{"formula": "hexagonal tantalum mononitride (TaN)", "sg": "P-6m2", "case": "Br bound to the Ta vacancy, Br with 6 N and 7 Ta neighbors", "xc": "r2SCAN meta-GGA", "lowest of the three local vibrational mode energies of Br (host atoms fixed) [meV]": 23, "second-lowest of the three local vibrational mode energies of Br (host atoms fixed) [meV]": 23, "vibrational quantum hν of Br in a rigid host (stiffest of three modes) [meV]": 30}